Computed values

- adsorbed CH3C(C)CH on Ru(0001) with preadsorbed N at 3.9 atoms/nm², surface cell area 1.02 nm²: optB88-vdW//rev-vdW-DF2 (remark: the same calculation in rev-vdW-DF2 missed its lab check on clean surfaces; the layer rearranges into a higher form than its reference, and a lower one may exist; the search may have missed a lower arrangement of the layer) formation energy relative to CH4(g) and H2(g) 3.67 eV, ΔE_ads relative to the clean surface (positive = weaker adsorption) 0.65 eV